DFT results

rutile cell of 8 TiO2 formula units with 1 Ti replaced with Mg and 1 O atom removed, minimum-energy configuration among those examined, no residual stress, sp. gr. Cm, rutile parent-cell axes (a ≤ b); DFT-PBEsol (remark: not checked against measurements); lattice constant a: 4.610 Å; lattice constant b: 4.610 Å; lattice constant c: 2.974 Å; volume per formula unit: 31.59 Å³; largest deviation of a cell angle from 90°: 1.6 degrees
layered hexagonal polymorph of GaN with its layers kept planar, coherent with the wurtzite (0001) plane under +2% biaxial strain; DFT-PBEsol (remark: not checked against measurements); lattice constant a: 3.246 Å; lattice constant c: 4.877 Å
zinc blende Ga0.75Sc0.25N with Gd on 12.5% of the cation sites, stress-free, one quasi-random Ga30Sc12Gd6N48 cell; DFT (LDA) (remark: not checked against measurements); lattice constant a: 4.638 Å
layered hexagonal (held flat) GaN with Zn on 12.5% of the cation sites and Si on 12.5% of the cation sites, stress-free, one quasi-random Ga36Zn6Si6N48 cell; DFT-r2SCAN (remark: not checked against measurements); lattice constant a: 3.287 Å; lattice constant c: 4.673 Å